When wolframite-type ScTaO₄ is calculated with derived from first-order quasi-harmonic phonons in HSE06 (with r2SCAN's k-mesh correction), the absolute difference between the HSE06 mean linear thermal expansion coefficient from 300 to 1000 K and 5 × 10⁻⁶/K is 0.48 ×10⁻⁶ K⁻¹.